{"compound": "(100) tetragonal WPt3 surface", "space_group": "I4/mmm", "system": "slab thickness = 3.9 Å", "method": "DFT-PBEsol", "density of electronic states g(E) within roughly 0.2 eV on either side of the Fermi level [states/eV per atom]": 0.915}
{"compound": "(100) orthorhombic TaNbAsP surface", "space_group": "Imm2", "system": "slab thickness = 5.0 Å", "method": "DFT-PBE", "density of electronic states g(E) within roughly 0.2 eV on either side of the Fermi level [states/eV per atom]": 0.713}
{"compound": "trigonal ZrNbCN", "space_group": "P3m1", "method": "DFT-PBE", "density of electronic states g(E) within roughly 0.2 eV on either side of the Fermi level [states/eV per atom]": 0.195}
{"compound": "Ti2HfCN2", "space_group": "Imm2", "system": "(010) surface, 8.7 Å film", "method": "BLYP", "density of electronic states g(E) within roughly 0.2 eV on either side of the Fermi level [states/eV per atom]": 0.291}
{"compound": "FeNiB2", "space_group": "Pmn21", "system": "(100) surface, 9.2 Å film", "method": "DFT-PBEsol", "remark": "doubtful", "density of electronic states g(E) within roughly 0.2 eV on either side of the Fermi level [states/eV per atom]": 0.428}
{"compound": "(110) tetragonal HfWFe2 surface", "space_group": "P4/mmm", "system": "slab thickness = 8.5 Å", "method": "RPBE", "remark": "doubtful", "density of electronic states g(E) within roughly 0.2 eV on either side of the Fermi level [states/eV per atom]": 0.763, "spin polarization ratio near the Fermi energy [%]": 30.44, "largest local magnetic moment (spin contribution) [μ_B]": 1.162}
{"compound": "monoclinic AuCu3Sn4", "space_group": "C2/m", "method": "DFT-r2SCAN", "density of electronic states g(E) within roughly 0.2 eV on either side of the Fermi level [states/eV per atom]": 0.304}
{"compound": "(110) B2 NiMn surface", "system": "slab thickness = 10.1 Å", "method": "vdW-DF2", "density of electronic states g(E) within roughly 0.2 eV on either side of the Fermi level [states/eV per atom]": 0.573, "spin polarization ratio near the Fermi energy [%]": -35.89, "largest local magnetic moment (spin contribution) [μ_B]": 3.827}
{"compound": "monoclinic HfZrN2", "space_group": "C2/m", "method": "DFT-r2SCAN", "density of electronic states g(E) within roughly 0.2 eV on either side of the Fermi level [states/eV per atom]": 0.248}
{"compound": "(110) tetragonal CoAgAl2 surface", "space_group": "P4/mmm", "system": "slab thickness = 6.0 Å", "method": "DFT (LDA)", "density of electronic states g(E) within roughly 0.2 eV on either side of the Fermi level [states/eV per atom]": 0.778}
{"compound": "PtCdPb", "space_group": "F-43m", "method": "DFT-PBEsol", "density of electronic states g(E) within roughly 0.2 eV on either side of the Fermi level [states/eV per atom]": 0.380, "mean magnitude of the group velocity on the Fermi surface [10⁵ m/s]": 9.517, "Voigt–Reuss–Hill shear modulus [GPa]": 21.81, "Hill Young's modulus EH [GPa]": 60.41, "c11 [GPa]": 118.0, "c12 [GPa]": 72.31}
{"compound": "(110) orthorhombic PtPdNi2 surface", "space_group": "Pmmm", "system": "slab thickness = 6.5 Å", "method": "DFT-PBE", "density of electronic states g(E) within roughly 0.2 eV on either side of the Fermi level [states/eV per atom]": 1.652, "spin polarization ratio near the Fermi energy [%]": -69.42, "largest local magnetic moment (spin contribution) [μ_B]": 0.946}
{"compound": "(111) antifluorite diiridium phosphide surface", "system": "slab thickness = 16.1 Å", "method": "r²SCAN+rVV10", "remark": "doubtful", "density of electronic states g(E) within roughly 0.2 eV on either side of the Fermi level [states/eV per atom]": 0.292}
{"compound": "rock-salt hafnium(IV) carbide", "space_group": "Fm-3m", "method": "vdW-DF2", "density of electronic states g(E) within roughly 0.2 eV on either side of the Fermi level [states/eV per atom]": 0.136}
{"compound": "(11-20) hexagonal ScHfSi surface", "space_group": "P63/mmc", "system": "slab thickness = 9.3 Å", "method": "RPBE", "density of electronic states g(E) within roughly 0.2 eV on either side of the Fermi level [states/eV per atom]": 1.147}
{"compound": "(001) face-centered cubic cobalt metal surface", "system": "slab thickness = 8.8 Å", "method": "DFT-PBE", "density of electronic states g(E) within roughly 0.2 eV on either side of the Fermi level [states/eV per atom]": 1.208, "spin polarization ratio near the Fermi energy [%]": -75.69, "largest local magnetic moment (spin contribution) [μ_B]": 1.872}
{"compound": "(100) monoclinic TaV surface", "space_group": "P21/m", "system": "slab thickness = 8.3 Å", "method": "RPBE", "density of electronic states g(E) within roughly 0.2 eV on either side of the Fermi level [states/eV per atom]": 1.605}
{"compound": "(110) B2 AlFe surface", "system": "slab thickness = 10.1 Å", "method": "DFT (LDA)", "density of electronic states g(E) within roughly 0.2 eV on either side of the Fermi level [states/eV per atom]": 1.073, "spin polarization ratio near the Fermi energy [%]": -53.67, "largest local magnetic moment (spin contribution) [μ_B]": 1.693}
{"compound": "Fe3Co", "space_group": "Cmmm", "system": "(010) surface, 6.0 Å film", "method": "DFT-PBE", "density of electronic states g(E) within roughly 0.2 eV on either side of the Fermi level [states/eV per atom]": 0.917, "spin polarization ratio near the Fermi energy [%]": -60.25, "largest local magnetic moment (spin contribution) [μ_B]": 2.728}
{"compound": "(100) orthorhombic Hf2CSi surface", "space_group": "Pmn21", "system": "slab thickness = 9.6 Å", "method": "DFT-PBEsol", "density of electronic states g(E) within roughly 0.2 eV on either side of the Fermi level [states/eV per atom]": 0.395}
{"compound": "(010) orthorhombic NbW2 surface", "space_group": "Fmmm", "system": "slab thickness = 6.8 Å", "method": "DFT-PBE", "density of electronic states g(E) within roughly 0.2 eV on either side of the Fermi level [states/eV per atom]": 1.125}
{"compound": "TaW2C3", "space_group": "P-6m2", "system": "(11-20) surface, 4.4 Å film", "method": "DFT-PBEsol", "density of electronic states g(E) within roughly 0.2 eV on either side of the Fermi level [states/eV per atom]": 0.746}
{"compound": "Hf2Ge", "system": "thin film exposing the (101) face, approximately 8 Å thick, with Zn on the outermost Hf sites", "method": "DFT-PBEsol", "density of electronic states g(E) within roughly 0.2 eV on either side of the Fermi level [states/eV per atom]": 0.487}
{"compound": "Ag2NiSn", "space_group": "P4/nmm", "system": "(100) surface, 4.2 Å film", "method": "DFT-PBE", "remark": "doubtful", "density of electronic states g(E) within roughly 0.2 eV on either side of the Fermi level [states/eV per atom]": 0.630}